DFT results

We ran r2SCAN+rVV10 on rescaled r2SCAN geometries on nitrogen trapped by the iridium vacancy in IrAl intermetallic in Pm$\bar{3}$m (remark: not checked against measurements; the real crystal is probably full of vacancies, unlike this ideal one) and found that its base-10 logarithm of the number of vacancies per host atom needed to bind half of the nitrogen atoms at 100 °C is -34.2, its base-10 logarithm of the number of vacancies per host atom needed to bind half of the nitrogen atoms at 400 °C is -18.9 and its base-10 logarithm of the number of vacancies per host atom needed to bind half of the nitrogen atoms at 800 °C is -11.8.

We ran r2SCAN+rVV10 on rescaled r2SCAN geometries on nitrogen trapped by the silicon vacancy in palladium silicide in P$\bar{6}$2m (energetically preferred site on the Si sublattice) (remark: not checked against measurements; the whole cell distorts, so it may depend much on the cell's size) and found that its base-10 logarithm of the number of vacancies per host atom needed to bind half of the nitrogen atoms at 100 °C is -9.3, its base-10 logarithm of the number of vacancies per host atom needed to bind half of the nitrogen atoms at 400 °C is -5.4 and its base-10 logarithm of the number of vacancies per host atom needed to bind half of the nitrogen atoms at 800 °C is -3.6.

When nitrogen trapped by the silicon vacancy in rhodium silicide in Pnma is calculated with r2SCAN+rVV10 on rescaled r2SCAN geometries (remark: not checked against measurements), the base-10 logarithm of the number of vacancies per host atom needed to bind half of the nitrogen atoms at 100 °C is -17.2, the base-10 logarithm of the number of vacancies per host atom needed to bind half of the nitrogen atoms at 400 °C is -9.9 and the base-10 logarithm of the number of vacancies per host atom needed to bind half of the nitrogen atoms at 800 °C is -6.5.

We ran r2SCAN meta-GGA on nitrogen trapped by the gold vacancy in purple plague in Fm$\bar{3}$m (remark: not checked against measurements) and found that its base-10 logarithm of the number of vacancies per host atom needed to bind half of the nitrogen atoms at 100 °C is -33.7, its base-10 logarithm of the number of vacancies per host atom needed to bind half of the nitrogen atoms at 400 °C is -18.7 and its base-10 logarithm of the number of vacancies per host atom needed to bind half of the nitrogen atoms at 800 °C is -11.7.

When N trapped at a vacancy in Ru in P63/mmc is calculated with r2SCAN meta-GGA (remark: not checked against measurements), the base-10 logarithm of the number of vacancies per host atom needed to bind half of the nitrogen atoms at 100 °C is -17.1, the base-10 logarithm of the number of vacancies per host atom needed to bind half of the nitrogen atoms at 400 °C is -9.6 and the base-10 logarithm of the number of vacancies per host atom needed to bind half of the nitrogen atoms at 800 °C is -6.2.

When vacancy-trapped nitrogen in iridium in Fm$\bar{3}$m is calculated with PBEsol on rescaled r2SCAN geometries (remark: not checked against measurements), the base-10 logarithm of the number of vacancies per host atom needed to bind half of the nitrogen atoms at 100 °C is -14.7, the base-10 logarithm of the number of vacancies per host atom needed to bind half of the nitrogen atoms at 400 °C is -8.6 and the base-10 logarithm of the number of vacancies per host atom needed to bind half of the nitrogen atoms at 800 °C is -5.8.

We ran PBEsol on rescaled r2SCAN geometries on nitrogen trapped by the scandium vacancy in scandium trialuminide in Pm$\bar{3}$m (remark: not checked against measurements) and found that its base-10 logarithm of the number of vacancies per host atom needed to bind half of the nitrogen atoms at 100 °C is -3.5, its base-10 logarithm of the number of vacancies per host atom needed to bind half of the nitrogen atoms at 400 °C is -2.3 and its base-10 logarithm of the number of vacancies per host atom needed to bind half of the nitrogen atoms at 800 °C is -1.8.